Calculated properties

At the r2SCAN+rVV10 level, NbMgI4 (R-3m) (on the lattice of MgVI4) (remark: doubtful: a missing or small moment may come from starting with too little spin, or none) shows a density of states within about 0.2 eV of the Fermi energy of 0.572 states/eV per atom.

At the DFT (PBEsol) level, Cu3Mg5 (Cmmm) shows a density of states within about 0.2 eV of the Fermi energy of 0.297 states/eV per atom.

At the HSE06 hybrid DFT level, HgAg2GeS2Se2 (Fmm2) shows an electron effective mass m* of 0.11 mₑ.

According to PET-MAD-S 1.6 (machine-learned potential), CuSrGe (P63/mmc) (+0.8% biaxial strain in the (11-20) plane) has a lowest zone-center optical phonon frequency (negative if imaginary) of 69.42 cm-1.

According to r2SCAN meta-GGA, Sc2Se2Te (Immm) has a ΔE_f of -1.78 eV atom⁻¹.

According to r2SCAN+D3(BJ), ZnNb2Cl6 (C2/m) (on the lattice of Nb2CdCl6) has a lowest zone-center optical phonon frequency (negative if imaginary) of 71.80 cm-1.

At the DFT (PBEsol) level, chalcopyrite SnMgAs2 shows a compression modulus of 51 GPa.

According to r2SCAN meta-GGA, Cs3F2Br (P-3m1) (on the lattice of Cs3F2Cl) (remark: without LO-TO splitting) has a highest-frequency Γ mode without LO–TO splitting of 208 cm-1.